First-principles data

crystal  system  method  remark  kinetic isotope effect on the forward rate, hydrogen over deuterium (at 125 °C)  kinetic isotope effect on the forward rate, hydrogen over deuterium (at 400 °C)  kinetic isotope effect on the reverse rate, hydrogen over deuterium (at 125 °C)  kinetic isotope effect on the reverse rate, hydrogen over deuterium (at 400 °C)
Si dangling bond back-bonded to three C atoms near the SiO₂/4H-SiC(112̄0) interface  0.8 Å into the 4H-SiC from interface 1, total charge 0, reaction: Si-H + HF → Si-F + H2  r2SCAN + harmonic transition-state theory  one path at one site in one model; only H's modes are counted; no tunnelling; not checked against measurements  3.4  2.3  2.7  2.2